Simulation summary

Calculations on a (101̄1)-oriented hexagonal SnTi₃ surface (10.3 Å thick) with LDA yield a calculated bandgap energy of 0.0 eV.

Calculations on a (110)-oriented Heusler AlCo₂Nb surface (6.3 Å thick) with SOGGA (remark: doubtful: it includes the strain energy of another functional's geometry) yield a surface energy per unit area of 2.5 J/m2.

Calculations on a (010)-oriented Sn₂BaTe₃ surface (P1̄) (7.0 Å thick) with LDA (remark: doubtful: it includes the strain energy of another functional's geometry) yield a surface energy per unit area of 0.6 J/m2.

Calculations on a (112̄0)-oriented W₃TaN₄ surface (P6̄m2) (5.7 Å thick) with r2SCAN yield a WF of 4.6 eV.

With B3LYP, we obtain for neutral antisite sulfur on the selenium sublattice (site 2 of 3) in ZrHf₃S₅Se₃ (P3m1) (36-site supercell) a calculated largest energy gap near the Fermi level of 1.237 eV and a calculated E_gap (HOMO-LUMO) of 1.237 eV.

Calculations on a (101̄1)-oriented InZn₂La₄ surface (R3̄m) (8.9 Å thick) with WC (remark: doubtful: it includes the strain energy of another functional's geometry) yield a surface energy per unit area of 1.0 J/m2.

With AM05, we obtain for Ni₃Pd₂Mn₂Fe (P2/m) (remark: not the ground state) a net magnetic moment μ of 1.6 Bohr magnetons per atom.

Calculations on a neutral molybdenum vacancy (site 1 of 2) in Mo₄W₃ (I4/mmm) (35-site supercell) with MS-PBEl yield a density of states within about 0.4 eV of the Fermi energy of 0.556 states/eV per atom.

With HSE06, we obtain for Be₄Li₃NaSb₄ (I4mm) a calculated bandgap energy of 1.2 eV.

With PBEsol, we obtain for a (11-20) film of GdPtP (about 10 Å thick) a net magnetic moment μ of 2.3 Bohr magnetons per atom.

With PBEsol, we obtain for a (010)-oriented SnAg₂Pd₃ surface (Cmmm) (6.1 Å thick) a density of states within about 0.2 eV of the Fermi energy of 0.274 states/eV per atom.

Calculations on neutral antisite magnesium on the zirconium sublattice (next to 4 Mg, 2 Sc and 6 Zr) in Zr₂ScMg (Pmm2) (32-site supercell) with LDA yield a density of states within about 0.4 eV of the Fermi energy of 1.155 states/eV per atom.